When the complex formed by F in an interstitial position and substitutional Zr on the In site (F(i)–Zr(In)) in bixbyite In2O3 [No. 206] (charge +1, spin 1/2, on the In site with 6 O at a mean 2.19 Å, about C1 symmetry, nucleus: In with 6 O at 2.11 to 2.24 Å, 4.62 Å from the atom with the most spin) is calculated with PBEsol on HSE06 geometries (remark: a lower, rearranged state exists), the quadrupole coupling eQVzz/h of ¹¹⁵In is 98.4 MHz and the net spin on the atom (in its Voronoi cell) is 0.002 electrons.